When BiFO₃S (space group P2₁/m) is calculated with HSEsol+SOC, the calculated min. direct gap is 3.253 eV and the harmonic average of the effective mass of holes over crystal directions is 0.852 m_e.
We ran DFT-PBEsol on CaO₈Ti₂W (space group C2/m) and found that its calculated min. direct gap is 2.236 eV.
When the (11-20) surface of CuGeAsSe (space group R3m) (7.9 Å film) is calculated with vdW-DF2, the calculated min. direct gap is 0.509 eV.
When the (010) surface of RbHg2InTe4 (space group I222) (4.4 Å film) is calculated with DFT-HSE06, the calculated min. direct gap is 2.929 eV.
We ran DFT-HSE06 on the (100) Al₃As₃In₂P₂ surface (space group C2) (film thickness 9.1 Å) and found that its calculated min. direct gap is 1.764 eV.
When the (110) LuS₃Y surface (space group Cmcm) (film thickness 7.1 Å) is calculated with DFT-PBEsol, the calculated min. direct gap is 1.715 eV.
When Na₄Se₄Sn (space group P4̄2₁c) is calculated with TM, the calculated min. direct gap is 1.740 eV.
When the (001) surface of NaGaAs (space group C2/m) (14.2 Å film) is calculated with LAK, the calculated min. direct gap is 1.133 eV.